Compound  Space group  System  Theory  Remark  Thermal conductivity (lattice part, 200 K) [W/mK]  Thermal conductivity (lattice part, 400 K) [W/mK]  Thermal conductivity (lattice part, 600 K) [W/mK]
ZnInGaO<sub>4</sub>  R3m  Ir<sub>Zn</sub> defect, ordered structure, charge state +3, phonon-carrier scattering neglected, defect concentration 1×10²⁰ cm⁻³, directionally averaged  HSE06 (partly with r2SCAN force constants) + T-matrix and Boltzmann transport  the same calculation in r2SCAN missed its lab check on dopants that give free carriers; the defect's scattering is probably a little low; the real, disordered material conducts heat much less well  25.0  12.5  8.53
c-BAs  -  Cl<sub>i</sub> defect, charge state +1, free-carrier scattering neglected, defect concentration 1 × 10²⁰ cm⁻³  PBEsol (partly with r2SCAN force constants) + T-matrix and Boltzmann transport  the same calculation in r2SCAN missed its lab check on dopants that give free carriers; from a small supercell, whose images affect the defect strongly; rough, as an atom is too loosely held to be harmonic  194  123  97.8
GaSb  -  Cu<sub>Ga</sub> defect, charge state -2, free-carrier scattering neglected, defect concentration 1 × 10²⁰ cm⁻³  r2SCAN + T-matrix and Boltzmann transport  this method missed its lab check on dopants that give free carriers; the defect's scattering is probably a little low  45.1  22.2  14.1
α-Ga<sub>2</sub>O<sub>3</sub>  -  Zn<sub>i</sub> defect, direction-averaged, q = +2, n<sub>def</sub> = 1e20 cm⁻³, carrier-phonon scattering not included  HSE06 (partly with r2SCAN force constants) + T-matrix and Boltzmann transport  the same calculation in r2SCAN missed its lab check on dopants that give free carriers; the defect's scattering is probably a little low  17.9  9.05  6.26
c-In<sub>2</sub>O<sub>3</sub>  -  C<sub>i</sub> defect, charge state +4, free-carrier scattering neglected, defect concentration 1 × 10²⁰ cm⁻³  r2SCAN + T-matrix and Boltzmann transport  this method missed its lab check on dopants that give free carriers; the defect's scattering is probably a little low  12.4  6.92  5.06
ZnSe  -  Fe<sub>i</sub> defect, q = +1, S = 3/2, without phonon–carrier scattering, n<sub>def</sub> = 1×10²⁰ cm⁻³  r2SCAN + T-matrix and Boltzmann transport  this method missed its lab check on dopants that give free carriers; the defect's scattering is probably a little low; leaves out scattering by the defect's spin or reorientation  19.1  10.2  6.74
Si  -  B<sub>i</sub> defect, charge state -1, free-carrier scattering neglected, defect concentration 1 × 10²⁰ cm⁻³  HSE06 (partly with r2SCAN force constants) + T-matrix and Boltzmann transport  the same calculation in r2SCAN missed its lab check on dopants that give free carriers; rough, as its electronic state depends on the k-points  115  62.9  44.9
AlN  -  Cr<sub>Al</sub> defect, q = -1, S = 4/2, n<sub>def</sub> = 1×10²⁰ cm⁻³, without phonon–carrier scattering, orientational average  HSE06 (partly with r2SCAN force constants) + T-matrix and Boltzmann transport  the same calculation in r2SCAN missed its lab check on dopants that give free carriers; the defect's scattering is probably a little low; leaves out scattering by the defect's spin or reorientation  201  111  79.2